CdTe:N (F-43m, N_N = 4.5×10²⁰ cm⁻³, 3.12% of Te sites) (ordered neutral dopants, r2SCAN+rVV10 lattice parameters of the pristine host, spin-orbit coupling neglected) was studied in TASK on r2SCAN geometries (remark: not checked against measurements), where its Fermi energy measured down from the top of the valence band in the dopant-free host with as many holes and a uniform neutralizing background equals 0.127 eV.
Within LAK on r2SCAN geometries, Si₃Ge (P-4m2) with a substitutional Al concentration of 1.9×10²⁰/cm³ (0.521% of Si lattice sites) (ordered alloy host, neutral dopants in a periodic supercell, site with 2 Si and 2 Ge neighbors, lattice fixed at undoped r2SCAN values, C_2v site, without spin-orbit coupling) (remark: not checked against measurements; another form is close in energy, and other methods may prefer it) is found to have an E_VBM − E_F (pristine host, rigid bands, equal hole concentration) of 0.120 eV and a rigid-band density of states at the Fermi level of the undoped host at the same hole concentration of 2.6e+21 per eV per cm³.
Within LAK on r2SCAN geometries, ZnTe:P (F-43m, N_P = 5.6×10²⁰ cm⁻³, 3.12% of Te sites) (ordered neutral dopants, r2SCAN+rVV10 lattice parameters of the pristine host, spin-orbit coupling neglected) (remark: not checked against measurements) is found to have a distance of E_F below the VB edge of 0.156 eV and an ε_c − ε_F of 2.255 eV.
InAlP₂ (P-4m2) with a substitutional Zn concentration of 6.8×10²⁰/cm³ (6.25% of In lattice sites) (chemically ordered alloy, periodic neutral impurities, r2SCAN lattice of the undoped host, spin-orbit coupling neglected) was studied in DFT-r2SCAN (remark: not checked against measurements), where its Fermi energy measured down from the top of the valence band in the dopant-free host with as many holes and a uniform neutralizing background equals 0.211 eV.
Within LAK on r2SCAN+rVV10 geometries, 2H-phase MoS₂ (P63/mmc) with 1.56% N-for-S substitution (dopant concentration 5.8×10²⁰ cm⁻³) (bulk layered structure, periodically repeated neutral impurities, r2SCAN+rVV10 lattice of the pure host, spin-orbit coupling not included) (remark: not checked against measurements) is found to have an E_VBM − E_F (pristine host, rigid bands, equal hole concentration) of 0.324 eV and a rigid-band density of states at the Fermi level of the undoped host at the same hole concentration of 2.9e+21 per eV per cm³.
2H-phase MoS₂ (P63/mmc) with 1.56% As-for-S substitution (dopant concentration 5.8×10²⁰ cm⁻³) (bulk layered structure, periodically repeated neutral impurities, r2SCAN+rVV10 lattice of the pure host, spin-orbit coupling not included) was studied in HSE06 on r2SCAN+rVV10 geometries (remark: not checked against measurements), where its E_VBM − E_F (pristine host, rigid bands, equal hole concentration) equals 0.343 eV and its rigid-band density of states at the Fermi level of the undoped host at the same hole concentration equals 2.7e+21 per eV per cm³.
2H-phase MoSe₂ (P63/mmc) with 2.08% Sb-for-Se substitution (dopant concentration 6.7×10²⁰ cm⁻³) (bulk layered structure, periodically repeated neutral impurities, r2SCAN+rVV10 lattice of the pure host, spin-orbit coupling not included) was studied in r2SCAN on r2SCAN+rVV10 geometries (remark: not checked against measurements), where its E_VBM − E_F (pristine host, rigid bands, equal hole concentration) equals 0.287 eV and its rigid-band density of states at the Fermi level of the undoped host at the same hole concentration equals 3.8e+21 per eV per cm³.
Within LAK on r2SCAN geometries, GaAlAs₂ (P-4m2) with a substitutional Cd concentration of 6.8×10²⁰/cm³ (6.25% of Ga lattice sites) (chemically ordered alloy, periodic neutral impurities, r2SCAN lattice of the undoped host, spin-orbit coupling neglected) (remark: not checked against measurements) is found to have a distance of E_F below the VB edge of 0.175 eV and an ε_c − ε_F of 1.923 eV.
CdTe:P (F-43m, N_P = 4.5×10²⁰ cm⁻³, 3.12% of Te sites) (ordered neutral dopants, r2SCAN+rVV10 lattice parameters of the pristine host, spin-orbit coupling neglected) was studied in HSE06 on r2SCAN geometries (remark: not checked against measurements), where its E_VBM − E_F (pristine host, rigid bands, equal hole concentration) equals 0.131 eV and its rigid-band density of states at the Fermi level of the undoped host at the same hole concentration equals 5.2e+21 per eV per cm³.
Within HSE06 on r2SCAN geometries, C-doped GaAlAs₂ (P-4m2, 1.4×10²¹ cm⁻³, 6.25% of As sites substituted) (chemically ordered alloy, periodic neutral impurities, r2SCAN lattice of the undoped host, spin-orbit coupling neglected) (remark: not checked against measurements) is found to have a Fermi energy measured down from the top of the valence band in the dopant-free host with as many holes and a uniform neutralizing background of 0.297 eV.
GaP:Si (F-43m, N_Si = 3.9×10²⁰ cm⁻³, 1.56% of P sites) (periodically repeated neutral dopants, lattice constants fixed at the undoped r2SCAN values, no SOC) was studied in TASK on r2SCAN geometries (remark: not checked against measurements), where its distance of E_F below the VB edge equals 0.135 eV and its ε_c − ε_F equals 2.397 eV.
Si3Ge (P-4m2) with Zn on 6.25% of the Ge sites (7.5×10²⁰ cm⁻³) (ordered alloy, periodic array of neutral dopants, at the undoped r2SCAN lattice, no spin-orbit coupling) was studied in HSE06 on r2SCAN geometries (remark: not checked against measurements), where its E_VBM − E_F (pristine host, rigid bands, equal hole concentration) equals 0.423 eV and its rigid-band density of states at the Fermi level of the undoped host at the same hole concentration equals 5.9e+21 per eV per cm³.
Within LAK on r2SCAN geometries, CdTe:As (F-43m, N_As = 4.5×10²⁰ cm⁻³, 3.12% of Te sites) (ordered neutral dopants, r2SCAN+rVV10 lattice parameters of the pristine host, spin-orbit coupling neglected) (remark: not checked against measurements) is found to have a distance of E_F below the VB edge of 0.113 eV and an ε_c − ε_F of 1.464 eV.
AlSb:C (F-43m, N_C = 2.7×10²⁰ cm⁻³, 1.56% of Sb sites) (ordered neutral dopants, r2SCAN+rVV10 lattice parameters of the pristine host, spin-orbit coupling neglected) was studied in LAK on r2SCAN geometries (remark: not checked against measurements), where its distance of E_F below the VB edge equals 0.105 eV and its ε_c − ε_F equals 1.706 eV.
ZnTe (F-43m) with a substitutional antimony concentration of 1.1×10²¹ cm⁻³ (6.25% of the tellurium sublattice) (ordered neutral dopants, r2SCAN+rVV10 lattice parameters of the pristine host, spin-orbit coupling neglected) was studied in HSE06 on r2SCAN geometries (remark: not checked against measurements), where its Fermi energy measured down from the top of the valence band in the dopant-free host with as many holes and a uniform neutralizing background equals 0.260 eV.